{"compound": "GeSi2N4", "space_group": "P21/m", "system": "ε_biax = +0.8% in the (001) plane", "method": "PBE", "longest distance from N to its first shell of neighbours [Å]": 1.871, "strain normal to the (001) plane [%]": -0.578}
{"compound": "Hf3NbN4", "space_group": "C2/m", "system": "ε_biax = -2.4% in the (010) plane", "method": "PBEsol", "longest distance from N to its first shell of neighbours [Å]": 2.254, "strain normal to the (010) plane [%]": 1.797}
{"compound": "YSc3InN5", "space_group": "Imm2", "system": "at 15 GPa", "method": "r2SCAN", "longest distance from N to its first shell of neighbours [Å]": 2.339, "change in volume [%]": -6.479}
{"compound": "VWN2", "space_group": "Imm2", "system": "-3% uniaxial strain parallel to [100]", "method": "r2SCAN", "longest distance from N to its first shell of neighbours [Å]": 2.137, "mean transverse strain [%]": 0.608}
{"compound": "ZrNb2MoN4", "space_group": "P2/m", "system": "-0.8% uniaxial strain parallel to [010]", "method": "PBEsol", "longest distance from N to its first shell of neighbours [Å]": 2.272, "mean transverse strain [%]": 0.223}
{"compound": "Hf2ZrTiN4", "space_group": "Cmmm", "method": "PBEsol", "longest distance from N to its first shell of neighbours [Å]": 2.274}
{"compound": "ordered Sc0.8In0.2N", "space_group": "Immm", "system": "+1.2% uniaxial strain parallel to [001]", "method": "r2SCAN", "longest distance from N to its first shell of neighbours [Å]": 2.344, "mean transverse strain [%]": -0.243}
{"compound": "Y2ScInN4", "space_group": "P2/m", "system": "ε_biax = -2.4% in the (001) plane", "method": "PBEsol", "longest distance from N to its first shell of neighbours [Å]": 2.395, "strain normal to the (001) plane [%]": 1.291}